Simulation summary

formula; space group; functional; remark; result
orthorhombic Ba2Ta2O7; Cmcm; r2SCAN; without LO-TO splitting; highest optical phonon frequency at Γ 866 cm-1
orthorhombic TiNb2B4(114) slab; Immm; r2SCAN; -; WF 3.8 eV